According to DFT-PBEsol, SnTaNbSO5 (Cm) has an average electron effective mass of 0.95 m0.

At the TASK level, MgZnCdBeSe4 (I-4) shows an average electron effective mass of 0.23 m0.

At the DFT (r2SCAN) level, BaCdOSe (P63mc) shows an average electron effective mass of 0.22 m0.

According to DFT-PBEsol, RbBe3ZnPAs2 (Pmm2) has an average electron effective mass of 0.25 m0.

At the HLE17 level, Sn4PN7 (R3) (remark: doubtful) shows an average electron effective mass of 0.56 m0.

At the revTPSS level, Hf2SnPbO8 (C2) shows an average electron effective mass of 0.39 m0.

At the DFT (r2SCAN) level, ordered Mg0.25Cd0.25Zn0.5Se (I-42m) shows an average electron effective mass of 0.15 m0.

At the DFT-PBEsol level, Be2ZnSSe2 (Cmc21) shows an average electron effective mass of 0.42 m0.

At the DFT (r2SCAN) level, ordered Cs1.5K0.5AuAs0.5P0.5 (Pm) shows an average electron effective mass of 0.43 m0.

At the DFT (r2SCAN) level, CaHgO2 (P63/mmc) shows an average electron effective mass of 0.59 m0.

At the DFT (LDA) level, BiNbO4 (C2/c) shows an average electron effective mass of 1.07 m0.

According to DFT-PBEsol, ordered HfSn0.5Si0.5O4 (Cmm2) has an average electron effective mass of 0.46 m0.